Computed values

| compound | space group | theory | Debye temperature derived from elastic moduli [K] |
|---|---|---|---|
| WMo$_{10}$ | C2/m | GGA-PBEsol | 448.3 |